| formula | system | functional | remark | result |
|---|---|---|---|---|
| gaseous CoCl2(NHMe2) | name: dichloro(dimethylamine)cobalt | G0W0@ωB97X-D3(BJ)//ωB97X-D3(BJ) | not checked against measurements | E_B of occupied level 25 (numbered from the HOMO, degenerate levels grouped) 18.4 eV; E_B of occupied level 26 (numbered from the HOMO, degenerate levels grouped) 22.5 eV; E_B of occupied level 27 (numbered from the HOMO, degenerate levels grouped) 23.7 eV; E_B of occupied level 28 (numbered from the HOMO, degenerate levels grouped) 24.3 eV; E_B of occupied level 29 (numbered from the HOMO, degenerate levels grouped) 30.0 eV |
| gaseous Mo(EtCp)(NO) | name: (ethylcyclopentadienyl)(nitrosyl)molybdenum | G0W0@ωB97X-D3(BJ)//ωB97X-D3(BJ) | not checked against measurements; a ground state's spin is unsure | E_B of occupied level 25 (numbered from the HOMO, degenerate levels grouped) 20.0 eV; E_B of occupied level 26 (numbered from the HOMO, degenerate levels grouped) 20.3 eV; E_B of occupied level 27 (numbered from the HOMO, degenerate levels grouped) 20.3 eV; E_B of occupied level 28 (numbered from the HOMO, degenerate levels grouped) 20.5 eV; E_B of occupied level 29 (numbered from the HOMO, degenerate levels grouped) 22.7 eV; E_B of occupied level 30 (numbered from the HOMO, degenerate levels grouped) 24.8 eV |
| gaseous Ir(acac)2 | name: bis(acetylacetonato)iridium | G0W0@ωB97X-D3(BJ)//ωB97X-D3(BJ) | not checked against measurements | E_B of occupied level 25 (numbered from the HOMO, degenerate levels grouped) 16.5 eV; E_B of occupied level 26 (numbered from the HOMO, degenerate levels grouped) 17.0 eV; E_B of occupied level 27 (numbered from the HOMO, degenerate levels grouped) 17.2 eV; E_B of occupied level 28 (numbered from the HOMO, degenerate levels grouped) 18.4 eV; E_B of occupied level 29 (numbered from the HOMO, degenerate levels grouped) 19.3 eV; E_B of occupied level 30 (numbered from the HOMO, degenerate levels grouped) 22.6 eV |
| gaseous Mo(EtCp)2 | name: bis(ethylcyclopentadienyl)molybdenum | G0W0@ωB97X-D3(BJ)//ωB97X-D3(BJ) | not checked against measurements | E_B of occupied level 25 (numbered from the HOMO, degenerate levels grouped) 22.1 eV; E_B of occupied level 26 (numbered from the HOMO, degenerate levels grouped) 24.5 eV; E_B of occupied level 27 (numbered from the HOMO, degenerate levels grouped) 26.6 eV |